Computed values

tetragonal ordered Ga₀.₅Al₀.₅N (P-4m2), (001) plane strained biaxially by -0.8%; PET-OMat-S (machine-learned potential); energy relative to the unstrained cell 1.248 meV/atom; mean in-plane stress, positive in tension -2.255 GPa
monoclinic Cu₂ZnSnSe₃Te (Cm), +2.4% biaxial (001) strain at constant perpendicular cell length; PET-MAD-S 1.6 (machine-learned potential); energy relative to the unstrained cell 10.25 meV/atom; mean in-plane stress, positive in tension 2.665 GPa
rhombohedral GeC (R-3m), (10-10) plane strained biaxially by -1.5%; OFR2; energy relative to the unstrained cell 8.474 meV/atom; mean in-plane stress, positive in tension -6.681 GPa
Ge3Si2 (R-3m), +4.5% biaxial strain in the (0001) plane; GFN1-xTB (tight binding); energy relative to the unstrained cell 39.30 meV/atom; mean in-plane stress, positive in tension 5.331 GPa
trigonal SrPtTeO₆ (P312), -4.5% biaxial (0001) strain at constant perpendicular cell length; DFT (PBEsol); energy relative to the unstrained cell 64.67 meV/atom; mean in-plane stress, positive in tension -17.76 GPa
cubic WO₃ (Pm-3m), (111) plane strained biaxially by +3.6%; SevenNet-l3i5 (machine-learned potential); energy relative to the unstrained cell 29.59 meV/atom; mean in-plane stress, positive in tension 9.097 GPa
triclinic SnGe₇Si₄ (P1), (001) plane strained biaxially by -1.6%; MACE-MPA-0 (machine-learned potential); energy relative to the unstrained cell 5.818 meV/atom; mean in-plane stress, positive in tension -2.569 GPa
trigonal Be₃Hg₂ZnS₆ (P3m1), (0001) plane strained biaxially by -3.6%; DFT (PBEsol); energy relative to the unstrained cell 20.56 meV/atom; mean in-plane stress, positive in tension -5.236 GPa
hexagonal La2O3 (P-3m1), +1.6% biaxial strain in the (10-10) plane; DFT (PBEsol); energy relative to the unstrained cell 2.759 meV/atom; mean in-plane stress, positive in tension 1.846 GPa
BaS3 (Aea2), -2.4% uniaxial strain along [010]; OFR2; energy relative to the unstrained cell 1.220 meV/atom; uniaxial stress, positive in tension -0.556 GPa
tetragonal AlGe₂Sb (I-42d), +1.6% biaxial (001) strain at constant perpendicular cell length; DFT (PBEsol); energy relative to the unstrained cell 5.212 meV/atom; mean in-plane stress, positive in tension 1.887 GPa
rhombohedral Mg₆SeTe₅ (R3), (10-10) plane strained biaxially by +3%; r2SCAN meta-GGA; energy relative to the unstrained cell 11.26 meV/atom; mean in-plane stress, positive in tension 1.874 GPa
orthorhombic InGa₃NP₂As (Pmm2), (001) plane strained biaxially by -3%; DFT-LDA; energy relative to the unstrained cell 15.82 meV/atom; mean in-plane stress, positive in tension -4.600 GPa
rhombohedral ordered Cd₀.₄Zn₀.₆Se₀.₆Te₀.₄ (R3m), (11-20) plane strained biaxially by +1%; DFT (PBEsol); energy relative to the unstrained cell 1.501 meV/atom; mean in-plane stress, positive in tension 0.898 GPa
PtS (P42/mmc), +1.5% shear strain between [001] and [100]; DFT (PBEsol); energy relative to the unstrained cell 0.360 meV/atom; shear stress 0.421 GPa
ZnO (F-43m), -1.2% uniaxial strain along [001]; PET-OMAD-S (machine-learned potential); energy relative to the unstrained cell 0.300 meV/atom; uniaxial stress, positive in tension -0.659 GPa
tetragonal MgAg₂SnSe₄ (I-42m), (100) plane strained biaxially by -0.5%; SevenNet-l3i5+D3(BJ) (machine-learned potential); energy relative to the unstrained cell 0.125 meV/atom; mean in-plane stress, positive in tension -0.148 GPa
wurtzite BP (P63mc), -1.6% uniaxial strain along [0001]; PET-OMAD-S+D3(BJ) (machine-learned potential); energy relative to the unstrained cell 3.768 meV/atom; uniaxial stress, positive in tension -6.965 GPa
orthorhombic ordered Sn₀.₂₅Si₀.₂₅Ge₀.₅ (Pmm2), -0.8% uniaxial deformation along [100]; r2SCAN meta-GGA; energy relative to the unstrained cell 0.664 meV/atom; uniaxial stress, positive in tension -0.978 GPa
tetragonal MgSe (P4₂/mnm), +3.38% shear deformation between [001] and [110]; PET-MAD-S 1.6 (machine-learned potential); energy relative to the unstrained cell 1.450 meV/atom; shear stress 0.492 GPa
Ga2AlB3N2P4 (Cm), -0.75% biaxial strain in the (001) plane; r2SCAN meta-GGA; energy relative to the unstrained cell 1.382 meV/atom; mean in-plane stress, positive in tension -2.264 GPa
rhombohedral TiAs₂S₆ (R3), (0001) plane strained biaxially by +1.5%; BEEF-vdW; energy relative to the unstrained cell 2.597 meV/atom; mean in-plane stress, positive in tension 1.128 GPa
Ga2NP (R3m), +3% biaxial strain in the (0001) plane; HSE06 hybrid DFT; energy relative to the unstrained cell 22.02 meV/atom; mean in-plane stress, positive in tension 6.720 GPa
monoclinic Li₃BrICl (Cc), (100) plane strained biaxially by +1.5%; r2SCAN meta-GGA; energy relative to the unstrained cell 1.363 meV/atom; mean in-plane stress, positive in tension 0.552 GPa